Crystal  Symmetry  Case  Theory  Remark  Result
AlNi  Pm-3m  free-standing 0.74 nm thick (111) film, 9 atomic planes, Al termination on each side, ordered Cl adsorption on the top surface at 7.1 atoms nm⁻², [10-1] transport at 300 K, from projections onto atom-centered spheres  r²SCAN  -  share of the ballistic conductance (on the adsorbed Cl) 1.7 %; share of the ballistic conductance (layer 1 from the top, Al) 2.0 %; share of the ballistic conductance (layer 2 from the top, Ni) 18.6 %; share of the ballistic conductance (layer 3 from the top, Al) 2.3 %; share of the ballistic conductance (layer 4 from the top, Ni) 22.9 %; share of the ballistic conductance (layer 5 from the top, Al) 1.8 %
Ir  Fm-3m  free-standing 1.11 nm thick (111) film, 5-layer slab at 300 K, current in the [10-1] direction, from site projections within atomic spheres  r²SCAN  its moments are unsure  share of the ballistic conductance (layer 1 from the top) 22.6 %; share of the ballistic conductance (layer 2 from the top) 19.0 %; share of the ballistic conductance (layer 3 from the top) 16.9 %; share of the ballistic conductance (layer 4 from the top) 19.0 %; share of the ballistic conductance (layer 5 from the top) 22.5 %
W  Im-3m  free-standing 1.19 nm thick (111) film, 13 atomic layers, 300 K, current along [10-1], by projection on atomic spheres  r²SCAN  -  share of the ballistic conductance (layer 1 from the top) 11.5 %; share of the ballistic conductance (layer 2 from the top) 6.4 %; share of the ballistic conductance (layer 3 from the top) 10.5 %; share of the ballistic conductance (layer 4 from the top) 7.2 %; share of the ballistic conductance (layer 5 from the top) 4.1 %; share of the ballistic conductance (layer 6 from the top) 8.4 %
AlTi  P4/mmm  free-standing 0.92 nm thick (111) film, indices of the four-atom cell, 4 atomic layers, 300 K, current along [1-10], by projection on atomic spheres  r²SCAN  magnetic here, unlike the bulk, perhaps spuriously; functionals differ widely on its moments  share of the ballistic conductance (layer 1 from the top, Al/Ti) 23.7 %; share of the ballistic conductance (layer 2 from the top, Al/Ti) 26.3 %